Computed values

Compound; Symmetry; Case; Method; Remark; Result
MoTeO6; R-3; Cu interstitial defect; DFT-r2SCAN; -; "relaxation volume of one Cu interstitial 7.3 Å3; net cell magnetic moment change ΔM for one added Cu atom 0.00 μB"
AlSi2S; P-3m1; -; DFT-HSE06; -; "theoretical smallest direct gap 1.91 eV; density 2.14 g/cm3; signed distance to the hull of all other phases (positive above) 10 meV atom⁻¹"
Hg2Co12Si16O41Cl8; Cm; -; r2SCAN+U+rVV10; -; incompressibility 48 GPa
ordered Na0.25Li0.75BC; P-3m1; -; HSE06+D3; -; theoretical bandgap energy 1.8 eV
Ti2CrOs3; P-3m1; -; DFT-r2SCAN; -; "density 13.95 g/cm3; signed distance to the hull of all other phases (positive above) 78 meV atom⁻¹; cohesive energy Ec 6.66 eV per atom; density of states at the Fermi level 0.28 per eV per atom"
ordered W0.5Mo0.5O3; P2_1/c; -; r2SCAN+U+rVV10; -; "density 6.36 g/cm3; signed distance to the hull of all other phases (positive above) 55 meV atom⁻¹"
Cs2Cu3Au3S4; P-3m1; (0001) surface, another cut; r2SCAN+rVV10; may be polar; γ_surf 0.5 J m-2
La3Cu4Sn4(121) surface; Immm; -; DFT-r2SCAN; -; γ_surf 0.9 J m-2
CuIr15O36; P2/m; -; DFT-r2SCAN; -; atomic volume 11 A^3/atom
CuPt-ordered In0.5Ga0.5As; -; -; r2SCAN+rVV10; -; "density 5.49 g/cm3; signed distance to the hull of all other phases (positive above) 34 meV atom⁻¹; cohesive energy Ec 3.32 eV per atom"
Ba3La5Ga12; R-3m; -; r2SCAN+rVV10; -; atomic volume 28 A^3/atom
Cu2Be3O5; I-4m2; -; r2SCAN+U; -; theoretical bandgap energy 1.4 eV
Sr5Rh16O32; Cm; -; DFT-r2SCAN; -; incompressibility 72 GPa
KSrY(BO3)2; R3m; -; DFT-HSE06; -; "theoretical smallest direct gap 5.38 eV; density 3.82 g/cm3; signed distance to the hull of all other phases (positive above) 16 meV atom⁻¹"
MgBeSi2As4; I-4; (100) surface; DFT-r2SCAN; -; γ_surf 0.8 J m-2
CuAs; P6_3/mmc; -; DFT-r2SCAN; -; "density 6.21 g/cm3; signed distance to the hull of all other phases (positive above) 208 meV atom⁻¹; cohesive energy Ec 3.18 eV per atom; density of states at the Fermi level 0.47 per eV per atom"